Calculated properties

Ga₂AlP₃ (No. 8), ordered, space group Cm, 44% unlike pairs; WC (remark: doubtful: it includes the strain energy of another functional's geometry); energy relative to the Cm order with 39% unlike pairs: -0.343 meV/atom
CdHgTe2 (Cm); PBE (remark: doubtful: it includes the strain energy of another functional's geometry); energy relative to the Cm order with 39% unlike pairs: -0.716 meV/atom